Calculated properties

[r2SCAN] NbGe6 in I222: calculated density = 6.22 g cm⁻³, formation energy ΔEcp relative to the most competing phases = 155 meV per atom, energy of cohesion = 4.23 eV per atom, DOS at EF = 0.27 per eV per atom
[r2SCAN+U] AgCrVO4 in P21/m: calculated density = 5.87 g cm⁻³, formation energy ΔEcp relative to the most competing phases = 60 meV per atom, DOS at EF = 0.06 per eV per atom
[r2SCAN+U] BiMnO3 in C2/c: calculated density = 8.30 g cm⁻³, formation energy ΔEcp relative to the most competing phases = 23 meV per atom [measured: BiMnO3 (perovskite): density = 8.43 g/cm³ (from unit-cell volume)]
[r2SCAN] trigonal MgCo3Zn2 in P3m1, No. 156: calculated density = 6.90 g cm⁻³, formation energy ΔEcp relative to the most competing phases = 35 meV per atom, energy of cohesion = 3.19 eV per atom, DOS at EF = 0.41 per eV per atom